Simulation summary

HSE06 run on sapphire (aluminum(III) oxide), germanium-nitrogen pair (Ge_Al–N_O), charge +1, spin 1/2, about C1 symmetry, nucleus: Al with 5 O at 1.82 to 1.98 Å and 1 N at 2.05 Å, 2.05 Å from the atom with the most spin (remark: the sign means little, as η is near 1) finished: quadrupole coupling eQVzz/h of ²⁷Al = -3.74 MHz, field-gradient asymmetry η = 0.94
r²SCAN on HSE06 geometries run on aluminium nitride, strontium incorporated on the aluminum sublattice (Sr_Al), charge 0, spin 1/2, about Cs symmetry, nucleus: Al with 4 N at 1.86 to 1.93 Å, 1.93 Å from the atom with the most spin finished: quadrupole coupling eQVzz/h of ²⁷Al = 8.58 MHz, net spin on the atom (in its Voronoi cell) = -0.001 electrons